According to r²SCAN+rVV10//PBE0-D3(BJ), the gas-phase reaction AlBr → Al + Br (remark: not checked against measurements) has a reaction enthalpy at 298 K of 436.2 kJ/mol.
At the r²SCAN level, an In atom (bonded to 5 O at 2.10 to 2.28 Å) in amorphous InGaZnO4 of low density (5.53 g/cm³) (defect-free, quenched sample 5) (remark: such values missed their lab check, which had only other elements; a learned potential made the glass) shows a quadrupole coupling constant C_Q of ¹¹⁵In of -187 MHz and an EFG tensor asymmetry of 0.75.
According to r²SCAN with HSE06 band edges, interstitial Cu in ceria (CeO2) (Fm-3m) (remark: a lower state may be missing; a further charge may be stable) has a highest stable defect charge state of 3 e and a lowest stable charge state of 0.00 e.
According to B3LYP-D4/C-PCM, the second transition state in the aqueous cleavage of the Ga-O bond of GaF2(H2O)-OGa(OH)2(H2O) (a cluster model of Ga2O3) by HCl (3 further explicit waters, etchant at 1 mol/L, its parts already together, a path on which the metal first binds the new group; at this point: Ga-O breaks) has a length of the Ga–O bond to the leaving group of 2.654 Å and a modulus of the imaginary frequency ωi of 115 cm^-1.
At the ωB97M-V//r²SCAN+rVV10 level, the reaction O-H* + Si3H8 → O-SiH(SiH3)2* + H2 on a-Si2N2O (NH2: 1.7 nm⁻², OH: 3.4 nm⁻², NH: 3.4 nm⁻²) (1.18 nm² cell) (remark: not checked against measurements; its edge-sharing tetrahedra may be unusually reactive; one patch of a glass that a learned potential made; the slab has a lower form) shows a reaction energy from the separated reactants to the adsorbed products of -1.10 eV and a reaction energy between isolated reactants and isolated products of -1.10 eV.
According to r²SCAN+rVV10, β-phase Si3N4(0001) with 6.0 nm⁻² NH2 and 6.0 nm⁻² NH, with 4.0 nm⁻² NH2 exchanged for F (1.50 nm² cell) has a vacuum-level shift ΔE_vac from the unmodified surface, with the slab-interior potential as reference of 1.23 eV.
At the r²SCAN+rVV10 level, free-standing monolayer 1H-MoS2 with one Nb_Mo substitutional defect and one adsorbed Ta atom (at the transition state for passing through) shows a magnitude of z relative to the sheet midplane of 0.68 Å, an atoms-in-molecules (AIM) charge on Ta of 1.57 e, a Hirshfeld magnetic moment of Ta of 0.00 μB, a net spin moment of 0 μB, a shortest tantalum–sulfur distance of 2.25 Å and a shortest tantalum–molybdenum distance of 2.50 Å.
At the r²SCAN+rVV10//rev-vdW-DF2 level, the surface step CH3CH2OH* + F* → CH3CH2O* + HF* on the (111) face of iridium (remark: not checked against measurements) shows an energy change of the surface reaction, each species adsorbed on its own of 0.26 eV.
According to LAK on r²SCAN geometries, GaN:Se (P6_3mc, N_Se = 6.1×10²⁰ cm⁻³, substitutional on 1.39% of the N sublattice) (periodic array of neutral dopants, at the undoped r2SCAN lattice, no spin-orbit coupling) (remark: the same calculation in HSE06 missed its lab check) has a calculated band-gap change ΔEg for jellium electron doping of the pure host to the same carrier concentration of -0.010 eV, a blue shift of the absorption edge of the undoped host at the same electron concentration in jellium of 1.041 eV, an optical effective mass of the undoped host with the same number of electrons added in a jellium background of 0.373 m_e and an unscreened Drude plasma energy with the dopants replaced by jellium at the same free-electron density of 1.50 eV.
According to HSE06-D3(BJ)//r²SCAN+rVV10, the reaction Si(nBu)(OH)3 → C4H11O3Si* + H* (by O-H scission; Si(nBu)(OH)3 = butyltrihydroxysilane) on amorphous Al2O3 with 7.2×10¹⁴ OH/cm² (1.11 nm² cell) (remark: not checked against measurements; one patch of a glass that a learned potential made; the slab has a lower form) has a reaction energy from the separated reactants to the adsorbed products of -1.60 eV.
At the RPBE//rev-vdW-DF2 level, HF adsorbed on C54-TiSi2(111) with Si termination (remark: the same calculation in rev-vdW-DF2 missed its lab check on binding energies) shows a free energy of adsorption with harmonic vibrational contributions at 200 °C and 10 Pa of 0.87 eV, a free energy of adsorption with harmonic vibrational contributions at 300 °C and 10 Pa of 1.05 eV and a free energy of adsorption with harmonic vibrational contributions at 400 °C and 10 Pa of 1.23 eV.
At the r²SCAN-D4//ωB97X-D3(BJ) level, the gas-phase dissociative electron attachment e⁻ + SiEt2Cl2 → SiEt2Cl⁻ + Cl (remark: not checked against measurements) shows a reaction threshold energy from thermochemistry at 0 K of 3.43 eV.
According to LDA, monoclinic (P21/c) ZrO2 with Si on 6.25% of the cation sites (clamped to the polar phase's (001) plane at +1% biaxial strain, in its own lowest orientation, one quasi-random Zr30Si2O64 cell) (remark: not checked against measurements) has a pseudocubic lattice parameter, shortest axis of 5.054 Å, a length of the middle pseudocubic axis of 5.144 Å and a largest pseudocubic lattice parameter of 5.289 Å.
At the r²SCAN+rVV10 level, one Mo atom on free-standing monolayer 1H-MoS2 with a 21.8° tilt boundary of pentagons and heptagons, with Mo-Mo bonds (remark: not checked against measurements; leaving the opening costs more) shows an out-of-plane migration barrier through the layer from the landing site of 0.62 eV.
At the LDA on rescaled PBEsol geometries level, a step running parallel to [010] on Al-terminated (100) terraces of NiAl (Pm-3m) (unreconstructed, one layer high, from the vicinal (301) surface with terraces 8.6 Å wide, lowest-energy edge termination in PBEsol at midway chemical potentials, whose least coordinated atom is Al with 8 neighbours, with 0.5 fewer Al atoms per period than the crystal and its terraces would have) (remark: the same calculation in r2SCAN+rVV10 missed its lab check; not converged with the slab's thickness or the k-mesh) shows a step energy per repeat unit at the midpoint of the pure-element chemical potential limits of 58 meV, a step line energy at the midpoint of the chemical potential range bounded by the pure elements of 20.5 meV/Å, an E_step per period (Ni-rich, μ_Ni = μ of pure Ni) of -297 meV and an E_step per period (Al-rich, μ_Al = μ of pure Al) of 413 meV.
According to scalar-relativistic CCSD(T), the isolated neutral S–Mo diatomic system (lowest electronic state found, relative to the separate atoms) (remark: not checked against measurements) has an interaction potential at an internuclear distance of 1.2 Å of 44.18 eV, an interaction potential at an internuclear distance of 1.3 Å of 27.10 eV, an interaction potential at an internuclear distance of 1.4 Å of 15.55 eV, an interaction potential at an internuclear distance of 1.5 Å of 8.006 eV, an interaction potential at an internuclear distance of 1.6 Å of 3.131 eV and an interaction potential at an internuclear distance of 2 Å of -3.381 eV.